Calculated properties

monoclinic BaMo<sub>2</sub>(PO<sub>4</sub>)<sub>3</sub> (Cc, No. 9) by r2SCAN+U => energy gain of the FM state over the most stable alternative spin configuration -3 meV per magnetic atom
tetragonal ScNb<sub>2</sub>O<sub>6</sub> (P4<sub>2</sub>/mnm, No. 136) by r2SCAN+rVV10 => energy gain of the FM state over the most stable alternative spin configuration -12 meV per magnetic atom
monoclinic Ca<sub>2</sub>TiRuO<sub>6</sub> (P2<sub>1</sub>/c, No. 14) by DFT (r2SCAN) (remark: the magnetic order is undecided) => energy gain of the FM state over the most stable alternative spin configuration 0.0 meV per magnetic atom
orthorhombic CaW<sub>2</sub>O<sub>6</sub> (Pnma, No. 62) by r2SCANh (remark: the magnetic order is undecided) => energy gain of the FM state over the most stable alternative spin configuration 5 meV per magnetic atom
AgCoF6 (P-1) by DFT (r2SCAN) => energy gain of the FM state over the most stable alternative spin configuration 18 meV per magnetic atom